Fm-3m Ag(100) on P-6m2 MoP(10-10) by r2SCAN+rVV10 => work of separation 1.85 J/m², shortest distance across 2.40 Å, contact potential -1.05 eV
NiAl(110) on CaO(001) (rock salt structure) by r2SCAN+rVV10 with HSE06 band edges => electron barrier 2.18 eV
Au(001) on top of N-terminated ε-Fe2N-structured Ta2N(11−21) by r2SCAN+rVV10 => work of separation 1.92 J/m², work of adhesion (at most twice the metal's surface energy) 1.92 J/m², contact angle 68 degrees, spacing 1.73 Å
Ia-3d Y3Al5O12(110) covered by Pm-3m LaPd3(110) by r2SCAN+rVV10 => shortest distance across 2.23 Å
Pbcn W2C(101)/I41/a ZrGeO4(112) interface by r2SCAN+rVV10 with HSE06 band edges (remark: this method failed a lab check: a barrier's change between two metals on one substrate) => electron barrier 1.35 eV, hole barrier 4.47 eV
F-43m TbNiSb(100) covered by Fd-3m Ge(100) by r2SCAN+rVV10 => work of separation 1.79 J/m², shortest distance across 2.22 Å, interface dipole 0.74 eV
Al3Sc(111) on KBr(001) (rock salt structure) by r2SCAN+rVV10 with HSE06 band edges => electron barrier 2.07 eV
R-3m ScAlCO(01-12) covered by Pm-3m MgAg(100) by r2SCAN+rVV10 (remark: this method failed a lab check: work of separation) => work of separation 1.37 J/m²